Pd3ZnO4 [Pm-3n] by DFT-LDA -> N(E) within ~0.4 eV of EF 0.221 states/eV per atom
WTi2VO8 [C222], uniaxial strain ∥ [010]: +3.6% by DFT (PBE) -> N(E) within ~0.4 eV of EF 0.516 states/eV per atom, spin polarisation near the Fermi level 58.29 %, largest on-site spin moment 1.750 Bohr magnetons
NbMoCSi [P3m1], P3m1 configuration, 57% heteroatomic pairs by DFT-LDA -> N(E) within ~0.4 eV of EF 0.594 states/eV per atom
CoNi3Si8 [Pmmm] by vdW-DF2 -> N(E) within ~0.4 eV of EF 0.192 states/eV per atom